DFT results

Lu4Sc2IrO12 (space group P1) | mBEEF (remark: doubtful: it includes the strain energy of another functional's geometry) | energy of mixing from Sc6IrO12 and Lu6IrO12 in the R-3 structure 3.867 meV/atom